Computed values

PtRh2S4 (I41/amd), Sb substituting for S, 1 in 16 by r²SCAN → density of states within about 0.4 eV of the Fermi level 0.484 states/eV per atom